DFT results

We ran HSE06-D3(BJ)//r2SCAN+rVV10 on the reaction [C4H9S]* + HfCpCl3 → Cl* + [C4H9S]Hf(C5H5)Cl2 (HfCpCl3 = trichloro(cyclopentadienyl)hafnium) at a full inhibitor layer of butanethiol (bound by BuSH + OH* → C4H9S* + H2O; 3.3 per nm²) on amorphous HfO2 with 6.7 OH/nm² (1.19 nm² cell) (remark: not checked against measurements; one patch of a glass that a learned potential made) and found that its reaction energy to the fully separated products, referenced to the separated reactants is 0.24 eV.

When MoO2Cl2 adsorbed on a full inhibitor layer of isopropanol (bound by iPrOH → C3H7O* + ½ H2; 5.0 per nm²), less one molecule per cell, on TiN(100) (clean surface) (1.78 nm² cell) is calculated with rev-vdW-DF2//r2SCAN+rVV10 (remark: not checked against measurements; it binds more strongly between the inhibitors), the E_ads of the molecule (negative = bound) is -1.22 eV.

When H2 adsorbed on amorphous Si3N4 with 4.3 NH2 and 4.3 NH per nm², carrying the product of N-H* + MoCp2H2 → N-MoH2(C5H5)* + CpH (1.16 nm² cell) is calculated with rev-vdW-DF2//r2SCAN+rVV10 (remark: not checked against measurements; includes a rearrangement of the surface; one patch of a glass that a learned potential made; the slab has a lower form), the E_ads of the molecule (negative = bound) is -0.19 eV.

We ran r2SCAN+rVV10 on the reaction HfCp(NMe2)3 → C11H22HfN3* + H* (by C-H scission; HfCp(NMe2)3 = (cyclopentadienyl)tris(dimethylamido)hafnium) at a full inhibitor layer of aniline (bound by aniline → C6H6N* + ½ H2; 2.7 per nm²), less one molecule per cell, on bare W(110) surface (1.48 nm² cell) (remark: an unconfirmed saddle) and found that its C–H distance between the reacting atoms in the transition state is 1.51 Å, its H–W distance between the reacting atoms in the transition state is 1.86 Å and its C–W distance between the reacting atoms in the transition state is 2.20 Å.

We ran rev-vdW-DF2//r2SCAN+rVV10 on an inhibitor layer of butanethiol (bound by BuSH → C4H9S* + ½ H2) on Ru(0001) with a (2×2) overlayer of 0.25 ML O in hcp hollow sites (1.76 nm² cell) (remark: r2SCAN+rVV10 missed its lab check on layers' densities and losses) and found that its mean reaction energy of the molecules added between 0 and 0.6 per nm² is -1.95 eV.

We ran transition-state theory on r2SCAN+rVV10 on tetrakis(dimethylamido)hafnium adsorbed on a full inhibitor layer of isopropanol (bound by iPrOH → C3H7O* + ½ H2; 3.4 per nm²), less one molecule per cell, on bare Cu(111) surface (1.48 nm² cell, gas at 10 Pa) (remark: not checked against measurements; with estimated vibrations) and found that its log10 of the equilibrium site occupancy (fraction of sites) by the intact molecule at 250 °C, neglecting reactions is -6.5.

We ran transition-state theory on r2SCAN+rVV10 on the reaction O-H* + MoO2Cl2 → O-MoO2Cl* + HCl at a full inhibitor layer of (dimethylamino)dimethyl(3,3,3-trifluoropropyl)silane (bound by SiMe2(C2H4CF3)(NMe2) + H* → SiC5H10F3* + C2H7N; 1.8 per nm²), less one molecule per cell, on amorphous Al2O3 with 7.2 OH/nm² (1.11 nm² cell, gas at 10 Pa) (remark: not checked against measurements; one patch of a glass that a learned potential made; the slab has a lower form; with estimated vibrations) and found that its log10 of the site-normalised net rate (s⁻¹) at 250 °C, parallel reactions not considered is 4.1, its log10 of the site-normalised net rate (s⁻¹) at 400 °C, parallel reactions not considered is 4.0 and its log10 of the site-normalised net rate (s⁻¹) at 550 °C, parallel reactions not considered is 3.5.

When the reaction O-H* + Mn(iPr-amd)2 → O-Mn(iPr-amd)* + HiPr-amd (Mn(iPr-amd)2 = bis(N,N'-diisopropylacetamidinato)manganese) on amorphous SiO2 with 4.1 OH/nm² (1.45 nm² cell, gas at 10 Pa) is calculated with transition-state theory on r2SCAN+rVV10 (remark: not checked against measurements; an upper limit; one patch of a glass that a learned potential made; the slab has a lower form), the k_B T² d ln k_des/dT for the gaseous product at 250 °C is 1.70 eV, the log10 of the attempt frequency for desorption of the volatile product in s⁻¹ at 250 °C is 19.8 and the log10 k_des (k_des in s⁻¹) for the gaseous product at 250 °C is 3.5.